| crystal | system | theory | remark | result |
|---|---|---|---|---|
| clean RuAl(110) slab | surface Al atom (bonded to 6 Ru and 4 Al, and to Cl of the adsorbate; level with the adsorbate-free surface's top heavy atom) beside reacted AlMe2Cl (split into C2H6Al (on Ru) and Cl (on Al and Ru)), coverage 1.00 × 10¹⁴ cm⁻² | r2SCAN ΔSCF on r2SCAN+rVV10 geometries | its lab check passed, but had no case like this; its calibration, in a metal, may not carry over; other products may be lower | aluminum 2p3/2 electron binding energy below the Fermi level after calibration against a single experimental peak 72.41 eV |
| [MoO4]²⁻ + C3H6O3 ⇌ [MoO3(C3H4O3)]²⁻ + H2O in water | ligand, in any protonation state: L-lactate | r2SCAN-D4/SMD//B3LYP-D4 with no outer waters | not checked against measurements, and ωB97M-V/SMD's mean absolute error on binding constants is 8.1 log units | base-10 logarithm of the equilibrium constant at 25 °C 6.4 |
| β-trisilicon tetranitride | point defect Mg_{Si}, charge 0, Cs symmetry, local vibrational mode: the 3rd highest of 6, mostly of atoms other than the defect's Mg, in a phonon gap | DFT (r2SCAN) | - | fraction of the mode's kinetic energy on an N atom 1.92 Å from the defect's Mg (larger fraction of 2 such atoms) 0.52; squared amplitude of the normalized mass-weighted eigenvector on a nearby Si atom (larger value of 2 such atoms) 0.09; fractional contribution of a nearby silicon atom to the kinetic energy of the mode (lesser of 2 such contributions) 0.08; proportion of the vibrational mode's kinetic energy localised on the magnesium of the defect 0.07; fraction of the mode's kinetic energy on an N atom 1.92 Å from the defect's Mg (smaller fraction of 2 such atoms) 0.04 |
| H-elimination step cyclo[CH(O)CHCH2CHCHCH]* → cyclo[CCH(O)CHCH2CHCH]* + H* on an Ir(211) slab | - | optB88-vdW//rev-vdW-DF2 | the same calculation in rev-vdW-DF2 missed its lab check | activation barrier relative to the adsorbed reactant 1.12 eV |